Computed values

crystal	space group	case	theory	remark	surface energy γ [J/m^2]
ZnRhB4C16N16	C2/m	(001) surface	r2SCAN+rVV10	-	0.23
NaZn<sub>2</sub>F<sub>5</sub>	Cmcm	(110)-oriented surface	r2SCAN+rVV10	-	0.56
Nb<sub>4</sub>VZnSb<sub>2</sub>	I4/mcm	(100)-oriented surface	DFT (r2SCAN)	-	1.71
La2FeGaO6	P21/c	(21-1) surface	r2SCAN+U	-	1.16
CaNi<sub>2</sub>Al<sub>5</sub>	Immm	(121)-oriented surface, spin polarization neglected	DFT (r2SCAN)	-	1.41
Lu<sub>3</sub>Pt<sub>4</sub>	R-3	(41-50)-oriented surface	r2SCAN+rVV10	-	1.73
Tl<sub>2</sub>PbZrSe<sub>4</sub>	C2/c	(100)-oriented surface	DFT (r2SCAN)	may be polar	0.58
TlAg16Ga7B8Se32	I-4	(100) surface	DFT (r2SCAN)	-	0.92